formula  space group  system  theory  avg. NN distance rNN [angstrom]  separation of the film's two opposite outermost atomic planes [angstrom]  shortest interatomic distance [angstrom]
(0 1 0) TlAlPAs surface  Pm  t_film = 14.6 Å  PBE  2.465  13.04  2.336